Simulation summary

We ran r2SCAN with HSE06's shift on Ge₁₇Sn₁₄Se₆₉ glass (remark: a learned potential made the glass; this method failed a lab check: Tauc gap, between like materials) and found that its calculated Tauc gap is 1.346 eV. When amorphous Ti47Si31Nb22 oxide is calculated with r2SCAN with HSE06's shift (remark: a learned potential made the glass), the calculated Tauc gap is 4.262 eV and the refractive index at 633 nm is 2.017. We ran r2SCAN with HSE06's shift on Si₀.₈₅Al₀.₁₅O₀.₅₅₈N₀.₉₁₁ glass (remark: a learned potential made the glass) and found that its calculated Tauc gap is 4.856 eV and its refractive index at 633 nm is 1.834. When 77GeO₂–16SiO₂–7Bi₂O₃ glass (mol%) is calculated with r2SCAN with HSE06's shift (remark: a learned potential made the glass), the calculated Tauc gap is 4.842 eV and the refractive index at 633 nm is 1.651. When 57.5Al₂O₃–34.6SiO₂–7.9BaO glass (mol%) is calculated with r2SCAN with HSE06's shift (remark: a learned potential made the glass), the calculated Tauc gap is 6.005 eV and the refractive index at 633 nm is 1.622. We ran r2SCAN with HSE06's shift on Si₀.₈₂Al₀.₁₈O₀.₃₆₂N₁.₀₃₂ glass (remark: a learned potential made the glass) and found that its calculated Tauc gap is 4.934 eV and its refractive index at 633 nm is 1.912. We ran r2SCAN with HSE06's shift on 33.1La₂O₃–24.4Ta₂O₅–42.5GeO₂ glass (mol%) (remark: a learned potential made the glass) and found that its calculated Tauc gap is 5.115 eV and its refractive index at 633 nm is 1.995. When 63TiO₂–37HfO₂ glass (mol%) is calculated with r2SCAN with HSE06's shift (remark: a learned potential made the glass), the calculated Tauc gap is 4.128 eV and the refractive index at 633 nm is 2.292. We ran r2SCAN with HSE06's shift on 94SiO₂-6GeO₂ glass (mol%) (remark: a learned potential made the glass) and found that its calculated Tauc gap is 7.138 eV and its refractive index at 633 nm is 1.458. When As₈Se₉₂ glass is calculated with r2SCAN with HSE06's shift (remark: a learned potential made the glass; this method failed a lab check: Tauc gap, between like materials), the calculated Tauc gap is 1.482 eV. We ran r2SCAN with HSE06's shift on 97.4SiO₂–2.6Al₂O₃ glass (mol%) (remark: a learned potential made the glass) and found that its calculated Tauc gap is 7.573 eV and its refractive index at 633 nm is 1.469. We ran r2SCAN with HSE06's shift on 62.3HfO₂–28.4SiO₂–9.3Al₂O₃ glass (mol%) (remark: a learned potential made the glass) and found that its calculated Tauc gap is 5.706 eV and its refractive index at 633 nm is 1.875.